First-principles data

We ran r2SCAN meta-GGA on Br1 F2 Ge1 H4 Si1 Y1 (space group P2/m, no. 10) and found that its magnetic moment is 0.00 Bohr magnetons per atom.
We ran r2SCAN meta-GGA on Au4 Sr1 Zn1 (space group P$\bar{6}$m2, no. 187) and found that its magnetic moment is 0.00 Bohr magnetons per atom.
When AlBSe3 (space group Cc) is calculated with r2SCAN+D4, the magnetic moment is 0.00 Bohr magnetons per atom.
When TiNb4O5 (space group P4/m) is calculated with r2SCAN+U, the magnetic moment is 0.00 Bohr magnetons per atom.
We ran r2SCAN+rVV10 on As2 Pd3 Se4 (space group C2/c, no. 15) and found that its magnetic moment is 0.00 Bohr magnetons per atom.
We ran r2SCAN meta-GGA on tetragonal Fe$_{3}$B (space group I$\bar{4}$, no. 82) and found that its magnetic moment is 1.82 Bohr magnetons per atom.
When C3 Ti1 V2 (space group P2$_{1}$/m, no. 11) is calculated with r2SCAN meta-GGA, the magnetic moment is 0.00 Bohr magnetons per atom.
We ran r2SCAN+U on alpha-MoO$_{3}$ (space group Pnma, no. 62) and found that its magnetic moment is 0.00 Bohr magnetons per atom.